With HSE06@PBE, we obtain for the (001) surface of GaAlS3 in C2/m (20.6 Å film) a conduction band minimum below the vacuum level of 4.89 eV.

Experimentally, O5Ta2 (phase not stated) has an electron affinity of 3.3 eV. With PBEsol, we obtain for a (010)-oriented surface of O₅Ta₂ in Pmmn, #59 (13.0 Å slab) a conduction band minimum below the vacuum level of 4.78 eV.

Calculations on a (100) film of LiBeAs (about 9 Å thick (on the ordered crystal's own axes), with Ag for the outermost Li) with HSE06@PBE yield a conduction band minimum below the vacuum level of 3.79 eV.

With WC, we obtain for a (0001)-oriented surface of Cu₃InO₂ in R3̄m, #166 (6.5 Å slab) a conduction band minimum below the vacuum level of 3.74 eV.